Calculated properties

r2SCAN run on Zn3N2 in No. 206, Al in an interstitial position (remark: with one Zn atom pushed out of its site, may include the filling of a band) finished: voltage for inserting one aluminum atom = -0.62 V
r2SCAN run on Hf5Si4 in P41212, interstitial Al (remark: with one Si atom pushed out of its site) finished: voltage for inserting one aluminum atom = -0.94 V, volume occupied by a single inserted Al atom = 22.7 Å3
r²SCAN+rVV10 run on Ga2SiTe in I-42d, interstitial Al (remark: with one Ga atom pushed out of its site, may include the filling of a band) finished: voltage for inserting one aluminum atom = -0.78 V
r2SCAN run on Pt3Si in No. 12, Al in an interstitial position finished: voltage for inserting one aluminum atom = -0.20 V, volume occupied by a single inserted Al atom = 26.1 Å3, difference in total cell magnetic moment (with minus without one interstitial Al atom) = 0.00 μB